Simulation summary

Task: estimate the DFT (r2SCAN) result for bcc Fe.
Answer: density of states within about 0.2 eV of the Fermi level 0.735 states/eV per atom, mean Fermi velocity 4.494 10⁵ m/s, spin polarisation near the Fermi level -66.51 %, shear modulus (Hill average) 68.32 GPa, Young's modulus (Hill average) 181.7 GPa and elastic constant C11 227.1 GPa
Experiment gives it a shear modulus of 82 GPa (polycrystal, electrolytic), a Young's modulus of 210 GPa (α, 293 K) and a C11 of 228 GPa (bcc, single crystal, 298 K).

Q: What does DFT (PBE) give for C₂Si₃ [C2/m]?
A: The density of states within about 0.2 eV of the Fermi level is 0.141 states/eV per atom.

Task: estimate the DFT (PBE) result for orthorhombic PtSi [Pnma] (+1.5% shear strain between [001] and [100]).
Answer: density of states within about 0.2 eV of the Fermi level 0.235 states/eV per atom, energy relative to the unstrained cell 0.963 meV/atom and shear stress 1.345 GPa

Q: What does optB88-vdW give for Co₃Ge₂ [P-6m2]?
A: The density of states within about 0.2 eV of the Fermi level is 0.883 states/eV per atom, the spin polarisation near the Fermi level is -26.48 % and the largest spin moment on one atom is 0.752 μB.